First-principles data

aqueous [Cd(C6H4O2)(OH)(H2O)]⁻, roughly tetrahedral, singlet, ligand bound by 2 phenolic O; ligand, in any protonation state: catecholate | B3LYP-D4/C-PCM with no outer waters | shortest bond length from Cd to the ligand's phenolic O 2.164 Å | longest bond length from Cd to the ligand's phenolic O 2.228 Å | Cd–OH bond length 2.079 Å | length of the Cd–O(aqua) bond 2.638 Å